| compound | symmetry | system | method | mean C–C distance (defect C to 3 neighbours) [angstrom] |
|---|---|---|---|---|
| 4H-SiC | P6<sub>3</sub>mc, hexagonal | chlorine–carbon complex (ClC–CSi), 4H polytype, charge +3, Cs symmetry | HSE06 at r²SCAN's lattice | 1.524 |